Calculated properties

## an adlayer of NH3 on Ir(211), 1.09 nm² cell
rev-vdW-DF2 results
remark: at best metastable in rev-vdW-DF2
mean adsorption energy per adsorbate (negative if bound) (9.1 per nm²): -0.60 eV

## PF3/Rh(211), periodic surface cell of 1.07 square nanometres
r2SCAN+rVV10//rev-vdW-DF2 results
remark: the slab's lower magnetic state isn't used
mean adsorption energy per adsorbate (negative if bound) (6.6 per nm²): -1.89 eV

## CH2CHCHCH2/Ru(10-15), periodic surface cell of 1.35 square nanometres
optB88-vdW//rev-vdW-DF2 results
remark: at best metastable in rev-vdW-DF2; a forced packing, past saturation
mean adsorption energy per adsorbate (negative if bound) (5.2 per nm²): -1.12 eV